cubic RbNaTa$_{2}$O$_{6}$ (Fm-3m, no. 225) by HSE06 => calculated band gap 3.5 eV
orthorhombic NbCu (Cmcm, no. 63) by LDA => calculated band gap 0.0 eV
rhombohedral Cd$_{2}$YBiO$_{6}$ (R3, no. 146) by PBEsol+U => calculated band gap 1.0 eV
hexagonal Zr$_{3}$CoNi$_{2}$Zn$_{3}$ (P-62m, no. 189) by BEEF-vdW => calculated band gap 0.0 eV
hexagonal Ti$_{4}$AlC$_{2}$Se (P-6m2, no. 187), using the Ti$_{4}$GaC$_{2}$Se cell parameters by r²SCAN+SOC => calculated band gap 0.0 eV
rhombohedral Rb$_{4}$KH$_{5}$ (R-3m, no. 166), (0001) biaxial strain, ε = -3% by DSH => calculated band gap 5.7 eV
WOF3 (Cmcm) by HSE06 => calculated band gap 0.0 eV
LiYAuTl (F-43m) by SCAN => calculated band gap 0.2 eV